DFT results

the dissociative (e,2e) reaction of gas-phase CFCl2I leading to neutral CCl2I and the F⁺ ion was studied in r2SCAN-D4//ωB97X-D3(BJ), where its thermochemical threshold energy at 0 K equals 21.80 eV.
electron-impact ion-pair formation from gas-phase CoCl2(C2H4) producing CoCl2⁻ and C2H4⁺ was studied in CCSD(T)//ωB97X-D3(BJ) (remark: not checked against measurements), where its thermochemical threshold energy at 0 K equals 8.57 eV.